First-principles data

## Sr2Sc4S5O3 (Amm2)
DFT-PBEsol results
remark: doubtful: the cell and its end members may not have kept one structure
energy of mixing from SrSc2O4 and SrSc2S4 in the Cmcm structure: 121.3 meV/atom